Ba2Pt2O5 in P21/m, (011) surface / the study of adsorption in HSE06+D4 (starting from r²SCAN+U's structures) / HSE06-D4 adsorption energy of CO -2.00 eV / HSE06-D4 adsorption energy of H₂O -1.03 eV / CO adsorption energy minus H₂O adsorption energy using HSE06 with Grimme's D4 dispersion correction -0.97 eV
Li₂PaBr₆ (011) surface in Pnnm, #58, slab: large / the study of adsorption in HSE06+D4 (starting from r²SCAN+rVV10's structures) / HSE06-D4 adsorption energy of CO -0.32 eV
AgTiTaO₅ (100) surface in C2/m, #12, slab: large / the study of adsorption in HSE06+D4 (starting from r²SCAN's structures) / HSE06-D4 adsorption energy of CO -0.82 eV
BeGa₂Se₄ (100) surface in I4̄, #82, slab: large / the study of adsorption in HSE06+D4 (starting from r²SCAN+rVV10's structures) / HSE06-D4 adsorption energy of CO -0.84 eV
wurtz-stannite Ag₂CdGeS₄ (010) surface / the study of adsorption in HSE06+D4 (starting from r²SCAN's structures) / HSE06-D4 adsorption energy of CO -0.33 eV
CuZn2AlS4 in Pc, (010) surface / the study of adsorption in HSE06+D4 (starting from r²SCAN's structures) / HSE06-D4 adsorption energy of CO -0.61 eV
LiAgMg₂Pd(PO₄)₂(SO₄) in C2/c, #15, (110) surface, slab: large / the study of adsorption in HSE06+D4 (starting from r²SCAN+rVV10's structures) / HSE06-D4 adsorption energy of CO -1.08 eV
LiCuZnSiS4 in I-4, (110) surface, slab: large / the study of adsorption in HSE06+D4 (starting from r²SCAN's structures) / HSE06-D4 adsorption energy of CO -0.84 eV
NiMn₄O₅ (001) surface in I4/m, #87, slab: large / the study of adsorption in HSE06+D4 (starting from r²SCAN's structures) / HSE06-D4 adsorption energy of CO -0.32 eV
Na₂PaBr₆ (110) surface in Pnnm, #58, slab: large / the study of adsorption in HSE06+D4 (starting from r²SCAN+rVV10's structures) / HSE06-D4 adsorption energy of CO -0.34 eV
Co₂Cr₃O₁₂ (100) surface in Pbcn, #60 / the study of adsorption in HSE06+D4 (starting from r²SCAN's structures) / HSE06-D4 adsorption energy of CO -1.30 eV / HSE06-D4 adsorption energy of H₂O -1.44 eV / CO adsorption energy minus H₂O adsorption energy using HSE06 with Grimme's D4 dispersion correction 0.14 eV
half-Heusler TiPtGe (110) surface in F4̄3m, #216, slab: large / the study of adsorption in HSE06+D4 (starting from r²SCAN+rVV10's structures) (remark: at this coverage) / HSE06-D4 adsorption energy of CO -1.97 eV
K8Sc9Zr18O18N18 in Cm, (001) surface / the study of adsorption in HSE06+D4 (starting from r²SCAN's structures) / HSE06-D4 adsorption energy of CO -0.35 eV
SmTiO₂N (010) surface in Pc, #7 / the study of adsorption in HSE06+D4 (starting from r²SCAN's structures) / HSE06-D4 adsorption energy of CO -1.29 eV
LaBi₂CuO₄Br₂ (001) surface in I4̄m2, #119, slab: large / the study of adsorption in HSE06+D4 (starting from r²SCAN's structures) / HSE06-D4 adsorption energy of CO -0.86 eV
monoclinic NiP₂ (100) surface, slab: large / the study of adsorption in HSE06+D4 (starting from r²SCAN+rVV10's structures) / HSE06-D4 adsorption energy of CO -0.55 eV
Zr₆ON₅ (131) surface in C2/m, #12 / the study of adsorption in HSE06+D4 (starting from r²SCAN's structures) / HSE06-D4 adsorption energy of CO -1.34 eV
Cs4NiPtAs4 in C2/m, (100) surface, slab: large / the study of adsorption in HSE06+D4 (starting from r²SCAN's structures) / HSE06-D4 adsorption energy of CO -0.76 eV
AgCd₃Pd(PO₄)₃ (110) surface in C2/c, #15, slab: large / the study of adsorption in HSE06+D4 (starting from r²SCAN+rVV10's structures) / HSE06-D4 adsorption energy of CO -1.02 eV
Mg₂HfTe₄ (010) surface in Cmmm, #65, slab: large / the study of adsorption in HSE06+D4 (starting from r²SCAN+rVV10's structures) / HSE06-D4 adsorption energy of CO -0.89 eV
LiMg₄RhF₁₂ (100) surface in I4₁md, #109 / the study of adsorption in HSE06+D4 (starting from r²SCAN's structures) / HSE06-D4 adsorption energy of CO -2.46 eV
Zn₃BeTe₄ (102) surface in I4̄2m, #121, slab: large / the study of adsorption in HSE06+D4 (starting from r²SCAN+rVV10's structures) / HSE06-D4 adsorption energy of CO -0.86 eV
CuZn2ScS4 in I-42m, (101) surface, slab: large / the study of adsorption in HSE06+D4 (starting from r²SCAN's structures) / HSE06-D4 adsorption energy of CO -0.72 eV
Na₈Au₂Te₅Cl₃₀ (001) surface in P1̄, #2, slab: large / the study of adsorption in HSE06+D4 (starting from r²SCAN+rVV10's structures) / HSE06-D4 adsorption energy of CO -0.68 eV
wurtzite BeSe (112̄0) surface, slab: large / the study of adsorption in HSE06+D4 (starting from r²SCAN's structures) / HSE06-D4 adsorption energy of CO -0.72 eV
AgCuSiS3 in Cc, (010) surface, slab: large / the study of adsorption in HSE06+D4 (starting from r²SCAN's structures) / HSE06-D4 adsorption energy of CO -0.54 eV
PdSe (100) surface in P4₂/mbc, #135 / the study of adsorption in HSE06+D4 (starting from r²SCAN's structures) / HSE06-D4 adsorption energy of CO -1.27 eV
Nb₃F₇ (001) surface in I4/mmm, #139, slab: large / the study of adsorption in HSE06+D4 (starting from r²SCAN+rVV10's structures) / HSE06-D4 adsorption energy of CO -0.74 eV
Pt₈AsTe₇ (0001) surface in R3m, #160 / the study of adsorption in HSE06+D4 (starting from r²SCAN's structures) (remark: on one of two sides that nearly tie) / HSE06-D4 adsorption energy of CO -0.19 eV / hydrogen adsorption energy minus CO adsorption energy from HSE06 with the D4 dispersion correction 0.11 eV
Na₂ZrSnS₄ (121) surface in P2/c, #13, slab: large / the study of adsorption in HSE06+D4 (starting from r²SCAN+rVV10's structures) / HSE06-D4 adsorption energy of CO -0.61 eV
Ta₃Ru₁₂Ga₁₀Ge (001) surface in Amm2, #38 / the study of adsorption in HSE06+D4 (starting from r²SCAN's structures) / HSE06-D4 adsorption energy of CO -0.62 eV
half-Heusler ScPtSb (110) surface, slab: large / the study of adsorption in HSE06+D4 (starting from r²SCAN's structures) / HSE06-D4 adsorption energy of CO -1.60 eV